Computed values

disilicon dinitride oxide, knocked-on nitrogen atom, sinoite (c < b < a), bonded to 3 Si, 200-atom model, 0 K, kick ~3° from a bond line, into that neighbour, 3° from aiming at a bonded neighbour, 167° off c, trajectory line 0.1 Å from the Si atom 1.7 Å ahead, 74 eV knock-on, one trajectory by DFT (r2SCAN) (remark: not checked against measurements) -> energy stored in the relaxed damage 9.47 eV
aluminium nitride, Ta on the Al site, spin magnetic moments of 0 and 1 μB in charge states +2 and +1, respectively by hybrid DFT (HSE06) (remark: from an extrapolated curve; such barriers missed their lab check, and real ones can be far lower) -> classical capture barrier from the configuration-coordinate curves (electron capture at charge +2) 0.80 eV
rutile tin(IV) oxide, Zn on the Sn site neighboring N on the O site, charge +2, spin 1/2, about C1 symmetry, nucleus: O with 1 N at 1.36 Å and 2 Sn at 2.21 to 2.26 Å, 1.36 Å from the atom with the most spin by PBEsol on HSE06 geometries -> isotropic ¹⁷O hyperfine coupling a -2.25 MHz, axial ¹⁷O hyperfine coupling b (A∥ = a + 2b) -14.2 MHz, quadrupole coupling eQVzz/h of ¹⁷O -11.3 MHz, net spin on the atom (in its Voronoi cell) 0.086 electrons
amorphous In-Ga-Zn-O (In:Ga:Zn = 4:1:1), O atom (neighbours In at 2.03 Å (which has 5 O), In at 2.12 Å (5 O), In at 2.17 Å (5 O); 2.7 Å from the defect) at an O vacancy (charge 0; the missing O was bonded to 3 In; nearest metals In at 1.7 Å, In at 2.1 Å, In at 2.5 Å, In at 3.1 Å and In at 3.1 Å), smeared by 1 eV, energy axis anchored to the peak position measured for ZnO by r2SCAN with a full core hole (remark: such values missed their lab check; a learned potential made the glass; it may ionize in a larger cell) -> onset of the O K-edge absorption (where the cross-section reaches 0.25 Mb) 530.91 eV, centroid of the O K-edge absorption (over 528 to 548 eV) 538.35 eV, peak energy of the O K-edge absorption (1st of 4 peaks) 532.6 eV, peak energy of the O K-edge absorption (2nd of 4 peaks) 536.0 eV, peak energy of the O K-edge absorption (3rd of 4 peaks) 538.0 eV, peak energy of the O K-edge absorption (4th of 4 peaks) 545.6 eV
O vacancy with 2 N in place of 2 O beside it near the interface of amorphous ZrO2 on amorphous Al2O3, 0.1 angstroms inside the Al2O3 (amorphous) from interface 1 by hybrid DFT (HSE06) (remark: one site in one model) -> net spin moment (charge state -2) 0.00 μB
tetragonal P42/nmc Hf0.5Zr0.5O2 with Al and W substituting 6.25% and 3.12% of the cations, respectively, fully relaxed, single Zr15Hf14Al2WO64 SQS by r2SCAN+rVV10 (remark: this method missed its lab check; the tetragonal cell is distorted, and is tetragonal only on average) -> energy relative to the polar Pca21 phase 4.3 meV per formula unit
cubic columbium (space group No. 229), vacancy neighboring C at an interstitial site by r2SCAN + defect scattering theory -> residual resistivity in the dilute limit 8.17 μΩ cm per at.%
rutile GeO2 (P42/mnm) with H on 1.04% of the O sites (7.5×10²⁰ cm⁻³), periodic array of neutral dopants, at the undoped r2SCAN lattice, no spin-orbit coupling by TASK on r2SCAN geometries (remark: the same calculation in HSE06 missed its lab check; the Fermi level is uncertain) -> Fermi level above the valence band edge 4.085 eV, rise of the absorption edge 0.864 eV
bulk TaN in the WC structure, free of defects, tension normal to (0001) at 0 K, lateral lattice fixed, no shear, smallest cell so no slip is possible, tensile stress positive by RPBE -> normal stress (at 18% strain) 83.7 GPa, normal stress (at 21% strain) 90.1 GPa, normal stress (at 24% strain) 95.0 GPa, normal stress (at 27% strain) 98.5 GPa, normal stress (at 30% strain) 100.6 GPa, normal stress (at 33% strain) 100.7 GPa
OH-terminated amorphous InGaZnO4 (6.9 OH nm⁻²), band of the O-H stretch of hydrogen-bonded OH bonded to Al and In (one mode per cell) at the reacting site before the step O-H* + O-AlCl2* → (O)2AlCl* + HCl (earlier: AlCl3 monomer binds at O-H and loses Cl as HCl), simulation cell of 1.2 nm² by rev-vdW-DF2 (remark: not checked against measurements; one small patch, and a learned potential made the glass; other bonds also changed, which the equation doesn't show) -> infrared intensity (per cell, field normal to the surface) 190 km/mol
OH-terminated α-cristobalite SiO2(101) with 4.9 single Si-OH groups per nm², band of the Si-O stretch of O bonded to Hf and Si (mixed with the Hf-O stretch of O bonded to Hf and Si; one mode per cell) at the reacting site before the step O-HfCl3* + H2O2 → O-HfCl2(OOH)* + HCl (earlier: HfCl4 binds at O-H and loses Cl as HCl), simulation cell of 1.6 nm² by rev-vdW-DF2 (remark: such values missed their lab check in r2SCAN+rVV10) -> harmonic wavenumber 997 cm-1
amorphous In-Zn-O with In:Zn = 1:3, O atom (neighbours Zn at 1.90 Å (which has 3 O), Zn at 2.01 Å (4 O), Zn at 2.02 Å (4 O), Zn at 2.04 Å (4 O); 2.41 Å from the defect) at an O vacancy (charge +2; the missing O was bonded to 4 Zn; nearest metals Zn at 1.9 Å, Zn at 2.1 Å, Zn at 2.4 Å, Zn at 2.9 Å and Zn at 2.9 Å) by LAK ΔSCF on r2SCAN geometries (remark: not checked against measurements; a learned potential made the glass; without the cell's charged background, about 0.2 eV higher per unit of positive charge) -> core-level O 1s binding-energy shift (relative to its element's mean in the defect-free film) 0.35 eV
amorphous Ga-Zn-O with Ga:Zn = 1:1, Ga atom (bonded to 4 O at 1.80 to 1.90 Å), pristine, quenched model 8 by LAK on r2SCAN geometries (remark: such values missed their lab check; a learned potential made the glass) -> quadrupole coupling C_Q of ⁷¹Ga 21.0 MHz
cubic gold (space group No. 225), unsupported nanowire of diameter 2.3 nm with its axis along [110], made, 69 atoms/cell by PBEsol on rescaled r2SCAN geometries (remark: not checked against measurements) -> excess energy over the bulk crystal (0 K) 0.208 eV/atom, excess energy per nominal surface area (0 K) 1.11 J/m²
amorphous In-Ga-Zn oxide (In:Ga:Zn = 1:4:1), O atom (neighbours Ga at 1.79 Å (which has 4 O), Ga at 1.84 Å (5 O), Ga at 2.08 Å (6 O)), defect-free, quenched sample 1, 1 eV broadening, energy scale calibrated to ZnO's measured peak by r2SCAN with half a core hole (remark: such values missed their lab check; a learned potential made the glass) -> onset of the O K-edge absorption (where the cross-section reaches 0.25 Mb) 532.89 eV, centroid of the O K-edge absorption (over 528 to 548 eV) 539.48 eV, peak energy of the O K-edge absorption (1st of 3 peaks) 535.3 eV, peak energy of the O K-edge absorption (2nd of 3 peaks) 539.1 eV, peak energy of the O K-edge absorption (3rd of 3 peaks) 543.7 eV
α-In2Se3-prototype monolayer AlInSSe2 (top to bottom Se-In-S-Al-Se), reference: polar form with bottom tetrahedral metal, AbCaB configuration with both cations octahedral and the middle anion centred, at its own equilibrium lattice constant by DFT (r2SCAN) (remark: not checked against measurements) -> energy relative to the polar form 505.45 meV per 5-atom cell
amorphous In-Ga-O with In:Ga = 1:2, O atom (bonded to 1 In and 2 Ga; 2.78 Å from the defect) at an O vacancy (charge 0; the missing O was bonded to 3 In and 1 Ga; nearest metals In at 1.7 Å, Ga at 2.1 Å, In at 2.3 Å, In at 2.4 Å and Ga at 3.0 Å) by DFT (r2SCAN) (remark: such values missed their lab check; a learned potential made the glass; the sign means little, as η is near 1) -> quadrupole coupling C_Q of ¹⁷O 4.31 MHz, field-gradient asymmetry η 0.92
orthorhombic Hf0.5Zr0.5O2(100) slab supported on non-crystalline SiO2, Hf atom (bonded to 6 O at 1.94 to 2.56 Å; 2.5 Å from the defect's centre; 1.3 Å into the orthorhombic Hf0.5Zr0.5O2 from the interface) at an O vacancy (charge 0; 3.0 Å into the orthorhombic Hf0.5Zr0.5O2 from the interface) in a stack by PBEsol ΔSCF on HSE06 geometries (remark: atoms' shifts narrowly missed their lab check; one small model of the interface; the alloy is an ordered stand-in; the frozen core made Hf's shifts 21% too large in test molecules) -> core-level Hf 4f binding-energy shift (relative to the mean line inside the orthorhombic Hf0.5Zr0.5O2 without the defect) -0.68 eV, initial-state part of the Hf 4f shift (relative to the mean line inside the orthorhombic Hf0.5Zr0.5O2 without the defect) -0.49 eV, final-state (screening) part of the Hf 4f shift (relative to the mean line inside the orthorhombic Hf0.5Zr0.5O2 without the defect) -0.19 eV
aluminum on Mo sites in the tetragonal MoSi2(110) / Ta-terminated WC-type TaN(0001) coincidence interface, Mo replaced by a solute atom 3.4 Å from the interface, coverage one solute per 0.71 nm², 4 and 9 surface cells matched, relative rotation 0.1°, TaN strained 2.8% and 2.5% by DFT (r2SCAN) (remark: not checked against measurements; an idealized interface, with no sites tried inside the TaN) -> segregation energy from a substitutional site in bulk MoSi2 (negative if bound) -0.41 eV
dissociation of adsorbed SiH2OC(CH3)(CHC(CH3)(O)) into acac* and SiH2* on Ir(100), acac: acetylacetonate by r2SCAN+rVV10//rev-vdW-DF2 (remark: not checked against measurements) -> reaction energy (each species adsorbed separately) 0.00 eV
Al2SiO5 (amorphous), reaction Si-O + HCl → Si-Cl + H-O of one molecule with one Si-O bond, at one 1.61 Å bond picked for a low product, with the attacked Si bonded to 4 O, and the leaving O to 1 Si and 1 Al at an angle of 113° to the bond, in the product by r2SCAN+rVV10 (remark: a learned potential made the glass; other bonds change too; the molecule splits at another bond first) -> distance from the attacked Si to the leaving O 3.32 Å, distance from the attacked Si to the molecule's Cl 2.02 Å, distance from the molecule's Cl to the transferred H 2.88 Å, distance from the leaving O to the transferred H 0.97 Å
theta-Al2O3 (space group C2/m), Hf on Al's site next to Hf on Al's site, in its lowest form at each charge by hybrid DFT (HSE06) (remark: not checked against measurements) -> lowest principal value of the elastic dipole (positive if it expands the crystal) (charge 0) 21.3 eV, middle principal value of the elastic dipole (positive if it expands the crystal) (charge 0) 26.3 eV, highest principal value of the elastic dipole (positive if it expands the crystal) (charge 0) 34.7 eV
substitutional N on an O site near the amorphous HfO2/amorphous In3GaZn2O8 interface, at a depth of 0.5 Å in amorphous In3GaZn2O8 from interface 1, with 1 Ga, 1 Hf and 1 Zn nearest neighbors by hybrid DFT (HSE06) (remark: one site in one model; a metastable level; the glass itself may hold the carrier; includes a wider rearrangement of the stack; not converged with the cell's size; this method missed its lab check; includes rebonding) -> vertical level above valence band of amorphous In3GaZn2O8 (charge +2 to +3) -0.12 eV, relaxation energy after the vertical transition (charge +2 to +3) 1.77 eV, mass-weighted displacement ΔQ between the charge states (+3/+2) 31.0 amu^½ Å
4H-carborundum, K on the Si site, 4H, k-site Si, charge +1, 2 unpaired electrons, no electron–phonon scattering from free carriers, 1E20 cm^-3, 300 K, relaxation-time approx. by PBEsol (partly with r2SCAN force constants) + T-matrix and Boltzmann transport (remark: the same calculation in r2SCAN missed its lab check on dopants that give free carriers; the defect's scattering is probably a little low; leaves out scattering by the defect's spin or reorientation; from a small supercell, whose images affect the defect strongly) -> phonon frequency (below which 50% of the heat is carried) 2.6 THz, phonon mean free path (below which 50% of the heat is carried) 600 nm
amorphous In-Ga oxide (In:Ga = 1:5), O atom (bonded to 3 Ga; 3.22 Å from the defect) at an O vacancy (charge +2; the missing O was bonded to 3 Ga; nearest metals Ga at 1.6 Å, Ga at 2.4 Å, Ga at 3.1 Å, In at 3.3 Å and Ga at 3.6 Å) by DFT (r2SCAN) (remark: such values missed their lab check; a learned potential made the glass; includes a lasting rearrangement of the glass) -> quadrupole coupling C_Q of ¹⁷O 5.07 MHz, field-gradient asymmetry η 0.80
amorphous In-Ga-Zn-O (In:Ga:Zn = 2:3:1), O atom (bonded to 3 Ga; 3.57 Å from the defect) at an O vacancy holding one H (charge +1; as H on metal; the missing O was bonded to 2 In and 2 Ga; nearest metals Ga at 1.9 Å, Ga at 2.4 Å, In at 2.4 Å, In at 2.8 Å and In at 3.4 Å) by DFT (r2SCAN) (remark: not checked against measurements; a learned potential made the glass; without the cell's charged background, about 0.2 eV higher per unit of positive charge; with the core hole its sign may differ) -> initial-state O 1s binding-energy shift (relative to its element's mean in the defect-free film) 0.84 eV, initial-state O 1s binding-energy shift (relative to the same atom without the defect) 0.18 eV
bare Ta(110) surface, ordered monolayer of the alkyne C6H10 (R-C≡CH → RCC* + ½ H2, R = butyl), surface density 5.21 molecules per nm², 2 in each cell by BEEF-vdW on rev-vdW-DF2 geometries (remark: not checked against measurements) -> reaction energy per molecule (from the uncoated surface and the gas, negative if favourable) -3.55 eV, work function of the uncoated surface 5.01 eV
gaseous TaMe3, name: trimethyltantalum by binary-encounter-Bethe (BEB) theory on G0W0 levels//ωB97X-D3(BJ) (remark: not checked against measurements; a ground state's spin is unsure; spin-contaminated) -> electron-impact ionization rate coefficient (Maxwellian electrons, kT = 2 eV) 2.1e-15 m³/s, electron-impact ionization rate coefficient (Maxwellian electrons, kT = 3 eV) 9.3e-15 m³/s, electron-impact ionization rate coefficient (Maxwellian electrons, kT = 5 eV) 3.9e-14 m³/s, electron-impact ionization rate coefficient (Maxwellian electrons, kT = 10 eV) 1.5e-13 m³/s
Si(111), with one H on each top Si atom, then modified (H replaced by Br: 2.6 per nm²), recoil ejection of SiBr from the surface, kick along the outward normal to the group SiBr as a whole, which has 3 Si-Si bonds to the surface and whose Si lies 2.25 Å below the highest atom, 1.15 nm² cell at 0 K, one trajectory after a recoil of 18.73 eV by r2SCAN molecular dynamics -> force pulling the SiBr back (at 73.88 fs) 1.36 eV/Å, force pulling the SiBr back (at 86.32 fs) 0.75 eV/Å, force pulling the SiBr back (at 99.38 fs) 0.32 eV/Å
monoclinic hafnium dioxide, Zr on the Hf site neighboring Sn on the Hf site, charge -1, spin 1/2, about C1 symmetry, nucleus: O with 3 Hf at 2.11 to 2.20 Å and 1 Sn at 2.36 Å, 2.36 Å from the atom with the most spin by r2SCAN on HSE06 geometries (remark: this charge is never the stable one; in a test radical the isotropic part was over 25% off the all-electron value) -> isotropic ¹⁷O hyperfine coupling a -50.7 MHz, axial ¹⁷O hyperfine coupling b (A∥ = a + 2b) -7.02 MHz
a 6-atom Nb cluster on TiN(111), with a full layer of O in the places of the next N, lowest form found, unreacted with the surface by DFT (PBEsol) (remark: the same calculation in r2SCAN+rVV10 missed its lab check; a larger cell may hold a lower, longer shape; rests on an intact structure that is metastable against reacting with the surface; an idealized termination) -> energy to split into adsorbed clusters of 3 and 3 atoms 0.50 eV
RuCl4 + Al(C2H5)3 → Ru(C2H5)Cl3 + Al(C2H5)2Cl (gas-phase ligand exchange) by transition-state theory with Eckart tunneling on PBE0-D3(BJ)//ωB97X-D3(BJ) (ωB97X-V for some structures) (remark: not checked against measurements; a ground state's spin is unsure; part of the path wasn't followed, so the barrier may be higher; overstated, as the saddle lies below the reactants) -> log10 of the rate constant in cm³ molecule⁻¹ s⁻¹ (100 °C, high-pressure limit) -10.6, log10 of the rate constant in cm³ molecule⁻¹ s⁻¹ (200 °C, high-pressure limit) -11.5, log10 of the rate constant in cm³ molecule⁻¹ s⁻¹ (300 °C, high-pressure limit) -12.1, log10 of the rate constant in cm³ molecule⁻¹ s⁻¹ (400 °C, high-pressure limit) -12.5